Computed values

According to r2SCAN meta-GGA, an O atom (bonded to 2 In and 2 Ga; 2.83 Å from the defect) at an O vacancy holding two H (charge +2; as one H on metal and a hydroxyl; the missing O was bonded to 3 In and 1 Ga; nearest metals Ga at 1.9 Å, In at 2.3 Å, In at 2.4 Å, In at 2.6 Å and In at 3.5 Å) in amorphous InGaZnO4 of low density (5.53 g/cm³) (remark: not checked against measurements; a learned potential made the glass; includes a lasting rearrangement of the glass; without the cell's charged background, about 0.2 eV higher per unit of positive charge; with the core hole its sign may differ) has an initial-state chemical shift of the O 1s binding energy from its mean in the defect-free film of 0.63 eV and an initial-state oxygen 1s core-electron binding energy minus that of the same atom without the defect of 0.26 eV.